Compound, Space group, Case, Method, Remark, Result
ordered GaSe0.75S0.25, Cm, "atomically thin sheet, 4 layers", rVV10, -, CBM effective mass 0.13 mₑ
InGaAsBi, R3m, -, PBE0, -, calculated band gap 0.00 eV
ordered Al0.4In0.2Ga0.4Sb, C2, -, SevenNet-l3i5 (machine-learned potential), -, "GH 16.78 GPa; Young's modulus (Voigt–Reuss–Hill average) 43.66 GPa; highest Gamma-point phonon wavenumber of the calculated cell 267.1 1/cm; energy of mixing ΔE_mix (reference states: In3Ga2Sb5 and Al3Ga2Sb5, both in space group C2) 2.053 meV atom⁻¹; ν (Hill average) 0.301; hardness (Vickers, empirical estimate) 2.534 GPa"
Mg2ZnO3, Immm, "(001) surface, 9.1 Å film", HSE, -, electron affinity χ 2.69 eV
ordered Ge2.5Si0.5N4, Pm, "Al-on-Ge substitution (Al_Ge) (site 1 of 5), 1 in 10", GGA-PBE, "doubtful: the moment doesn't fit the electron count, so bands are partly filled on this k-mesh", total spin magnetic moment of the cell 0.703 μ_B; largest local magnetic moment (spin contribution) 0.157 μ_B
SiGe4C7, Cm, -, LDA, doubtful: it includes the strain energy of another functional's geometry, ΔHf 0.84 eV/atom
In5GaAl4Sb10, Pm, -, GGA-PBEsol, doubtful: the gap is so narrow that the bands may be inverted, reciprocal of the direction-averaged inverse hole effective mass 0.051 mₑ
Ag, R-3m, "(11-20) surface, 4.3 Å film", r²SCAN, -, mean nearest-neighbour (NN) spacing 2.812 angstrom; vertical distance between the film's topmost and bottommost nuclei 2.790 angstrom; shortest interatomic distance 2.780 angstrom